{"formula": "ScZrZn₂", "sg": "Fm3̄m, no. 225", "case": "neutral Zr antisite on the Sc site, 32-atom cell, from the pure elements", "xc": "MACE-MPA-0 (machine-learned potential)", "E_form [eV]": 0.08}
{"formula": "Cu₂HgSnTe₄", "sg": "I4̄2m, no. 121", "case": "Ge substitutional on Sn, 1 in 4", "xc": "r2SCAN meta-GGA", "lattice parameter along the a axis [Å]": 6.245, "cell length c [Å]": 12.26, "average bond length at the dopant site (4 nearest neighbors) [Å]": 2.662, "relative change in volume per atom [%]": -1.310}